## the reaction Co(iPr-amd)2* → Co(iPr-amd)* + iPr-amd* on Si-terminated CoSi2(111) precovered with 6.1 H per nm², 1.49 nm² cell, iPr-amd: N,N'-diisopropylacetamidinate
harmonic transition-state theory on r²SCAN+rVV10//rev-vdW-DF2 results
remark: the same calculation in rev-vdW-DF2 missed its lab check on clean surfaces' barriers; the barrier may be far too high, as the path may not begin at the reactant's lowest pose; a lower path may have been missed; may be too fast, as any rise to the separated fragments isn't counted; may be bound too weakly, as this method favours another spin
log10 of the forward rate constant in s⁻¹ (200 °C): 2.1
log10 of the forward rate constant in s⁻¹ (300 °C): 3.8
log10 of the forward rate constant in s⁻¹ (400 °C): 4.9

## dissociation of adsorbed MoOBr$_{2}$ into adsorbed MoOBr and Br on Mo/Si-terminated tetragonal MoSi$_{2}$(110)
harmonic transition-state theory on RPBE//rev-vdW-DF2 results
log10 of the forward rate constant in s⁻¹ (200 °C): 7.9
log10 of the forward rate constant in s⁻¹ (300 °C): 8.8
log10 of the forward rate constant in s⁻¹ (400 °C): 9.4
log10 of the backward rate constant in s⁻¹ (300 °C, per site at unit coverages): 6.9